Computed values

## W2CGe (space group R3m, #160)
HSE06 results
remark: doubtful: it includes the strain energy of another functional's geometry
enthalpy of formation: 0.24 eV per atom

## YZrAl4 (space group F-43m, #216)
PET-OMat-S (machine-learned potential) results
enthalpy of formation: -0.52 eV per atom

## HfZrMoAu (space group F-43m)
PBEsol results
enthalpy of formation: -0.28 eV per atom

## K2CdSnBr6 (space group R3, #146)
PET-MAD-S 1.6 (machine-learned potential) results
enthalpy of formation: -1.47 eV per atom

## Ca5As8 (space group C2/m, #12)
optPBE-vdW results
enthalpy of formation: -0.87 eV per atom

## TiVN (space group P3m1)
RPA@r2SCAN results
enthalpy of formation: -1.14 eV per atom

## Bi2N (space group I41/amd, #141)
BEEF-vdW results
enthalpy of formation: 0.67 eV per atom

## TiTaWCu (space group F-43m, #216)
r2SCAN results
enthalpy of formation: 0.04 eV per atom

## YTlSTe (space group R3m, #160)
optB86b-vdW results
enthalpy of formation: -1.33 eV per atom

## Lu3Ni2Au (space group P4/mmm)
MACE-MPA-0 (machine-learned potential) results
enthalpy of formation: -0.61 eV per atom

## Pd3PtGe4 (space group Pm, #6)
PET-MAD-S 1.6 (machine-learned potential) results
enthalpy of formation: -0.44 eV per atom

## Ca2AgAu (space group Amm2)
LDA results
remark: doubtful: it includes the strain energy of another functional's geometry
enthalpy of formation: -0.57 eV per atom

## CsAuPbTe2 (space group Cmme, #67)
HSE06 results
enthalpy of formation: -0.60 eV per atom

## Zn2HgSbI3 (space group Pm, #6)
r2SCAN results
enthalpy of formation: -0.50 eV per atom

## Ag2HfAs2 (space group P-3m1, #164)
LDA results
remark: doubtful: it includes the strain energy of another functional's geometry
enthalpy of formation: -0.25 eV per atom

## InAl3PSb3 (space group R3m)
OFR2 results
enthalpy of formation: -0.25 eV per atom

## Pd7In (space group I4/mmm, #139)
PBEsol results
enthalpy of formation: -0.23 eV per atom

## HgSiS (space group Pmn21, #31)
r2SCAN results
enthalpy of formation: -0.04 eV per atom

## Pb3Sn2S2Se3 (space group R3m)
PBEsol results
enthalpy of formation: -0.51 eV per atom

## WMoSSe3 (space group P3m1, #156)
PBEsol results
remark: doubtful: it includes the strain energy of another functional's geometry
enthalpy of formation: -0.69 eV per atom

## Ge2Sn (space group P4/nmm, #129)
MACE-MPA-0 (machine-learned potential) results
enthalpy of formation: 0.23 eV per atom

## Ba2CoGa (space group R3m, #160)
r2SCAN+rVV10 results
enthalpy of formation: 0.00 eV per atom

## MgGa2 (space group R-3m, #166)
TM results
enthalpy of formation: 0.05 eV per atom
experiment: MgGa2 (phase not stated): formation enthalpy = -34.2 kJ/mol (referred to solid Mg and solid Ga)

## CsRbK2Zn2O4 (space group Amm2, #38)
r2SCAN results
enthalpy of formation: -1.40 eV per atom

## L10 NiPd (space group P4/mmm, #123)
r2SCAN results
remark: doubtful
enthalpy of formation: 0.10 eV per atom

## In5N2PSb2 (space group Imm2, #44)
PBEsol results
enthalpy of formation: 0.13 eV per atom

## CaYAg2Ge2 (space group P-3m1, #164)
r2SCAN results
enthalpy of formation: -0.57 eV per atom

## RhAuCu4 (space group F-43m, #216)
vdW-DF-cx results
enthalpy of formation: 0.06 eV per atom

## Ag3In2GaS6 (space group C2/m, #12)
PBEsol results
remark: doubtful: it relaxed to a cell whose proportions differ from the given one's by over 8%
enthalpy of formation: -0.39 eV per atom

## RbK2NaI4 (space group P2/m)
rev-vdW-DF2 results
enthalpy of formation: -1.72 eV per atom

## Mn3Ir (space group Pm-3m)
GAM results
enthalpy of formation: -0.11 eV per atom

## MgZnO2 (space group I-42d, #122)
LDA results
enthalpy of formation: -2.33 eV per atom